Computed values

Within DFT-r2SCAN, the (1 1 0) surface of MnFeNi (space group Pmmm) (8.0 Å thick film) (remark: doubtful: it includes the strain energy of another functional's geometry) is found to have a surface energy of 2.2 J/m².
Within DFT-PBE, a neutral N vacancy (next to 6 In) in NbIn3N4 (space group Pm-3m) (32-atom cell) is found to have a density of states within about 0.4 eV of the Fermi level of 0.184 states/eV per atom.
Within DFT-HSE06, ScAl2InO6 (space group R3) is found to have a theoretical band gap of 5.5 eV.
Within DFT-PBE, CdZn2TeSe2 (space group P3m1) is found to have a theoretical band gap of 0.4 eV.